Calculated properties

Compound & Space group & Method & E$_{f}$ [eV atom⁻¹] \\
\hline
C$_{19}$H$_{20}$INO$_{3}$ & P1 & r2SCAN+rVV10 & -0.18 \\
Y$_{2}$AgSn & Amm2 & r²SCAN & -0.60 \\
MgFeNpO6 & P-31c & r2SCAN+U & -2.28 \\
Cs4LaU3Se8 & R-3m & r2SCAN+rVV10 & -1.74 \\
Sc3Rh4Ga2 & P-3m1 & r²SCAN & -0.93 \\
La$_{2}$FeCo$_{3}$ & Cmcm & r²SCAN & 0.09 \\
Fr$_{2}$NaGdF$_{6}$ & Fm$\bar{3}$m & r²SCAN & -3.51 \\
Ba$_{5}$GeBi$_{2}$ & Pnma & r2SCAN+rVV10 & -1.02 \\
Mg5ZrPd6 & Immm & r²SCAN & -0.71 \\
MnNp$_{2}$I$_{8}$ & C2/m & r2SCAN+U+rVV10 & -1.25 \\
Sr$_{2}$CmOsO$_{6}$ & P2$_{1}$/c & r²SCAN & -2.64 \\
Cs$_{3}$Ho$_{3}$PuS$_{8}$ & R$\bar{3}$m & r2SCAN+rVV10 & -2.10 \\
Ca$_{4}$Bi$_{6}$O$_{13}$ & Amm2 & r²SCAN & -1.99 \\
Ta2Rh5Ga & Pbam & r²SCAN & -0.71 \\
Fe$_{2}$Ti$_{3}$P$_{6}$O$_{24}$Te & P1 & r2SCAN+U & -2.46 \\
YIrCuGe$_{2}$ & I$\bar{4}$m2 & r²SCAN & -0.61 \\
AgCuO$_{2}$ & P2$_{1}$/c & r²SCAN & -0.49 \\
WNi$_{12}$Al$_{3}$ & P4/mmm & r²SCAN & -0.34 \\
CuTeSe$_{2}$ & Cm & r2SCAN+rVV10 & 0.01 \\
Na$_{2}$Pb$_{3}$I$_{8}$ & C2/m & r2SCAN+rVV10 & -0.93 \\
Ba$_{3}$Pd$_{4}$In$_{2}$ & C2/m & r²SCAN & -0.62 \\
CaPdBi & F-43m & r2SCAN+rVV10 & -0.77 \\
Sc$_{2}$PdAl & Fm$\bar{3}$m & r²SCAN & -0.65 \\
orthorhombic ErMoB4 & Pbam, no. 55 & r²SCAN & -0.70 \\
KTl$_{2}$VS$_{4}$ & Pmn2$_{1}$ & r2SCAN+rVV10 & -0.87 \\
LaAg$_{2}$Al$_{5}$ & Immm & r²SCAN & -0.28 \\
Ca$_{3}$Au$_{4}$Ge$_{2}$ & C2/m & r²SCAN & -0.74 \\
LaTa$_{2}$Ni$_{9}$ & R$\bar{3}$m & r²SCAN & -0.21 \\
CsCrP$_{2}$TeS$_{6}$ & C2 & r2SCAN+rVV10 & -0.65 \\
Ca$_{2}$YPt$_{4}$Ge$_{3}$ & P$\bar{4}$m2 & r²SCAN & -0.93 \\
BaSnOTe & Pnma & r2SCAN+rVV10 & -1.77 \\
ErPaMoO$_{6}$ & P4$_{2}$nm & r²SCAN & -3.22 \\